DFT results

- Ru(0001) with one Ru atom 4.2 Å below the surface replaced by N, structural relaxation displaces nitrogen from the site: r2SCAN+rVV10 on rescaled rev-vdW-DF2 geometries (remark: the same calculation in rev-vdW-DF2 missed its lab check on pure metals) formation energy of substitutional N at the Ru site relative to NH<sub>3</sub>(g) − 3/2 H<sub>2</sub>(g) and Ru(s) 4.31 eV
- SiH3 adsorbed on Co/Si-terminated CoSi(100) precovered with 8.5 Cl per nm², 1.17 nm² cell: rev-vdW-DF2 (remark: the surface itself rearranges) minimum adsorbate–surface Si–Co distance 2.28 Å, nearest-neighbour distance from adsorbate Si to surface Si 2.75 Å, minimum adsorbate–surface H–Co distance 1.56 Å, maximum Si-H bond length within the adsorbate 1.70 Å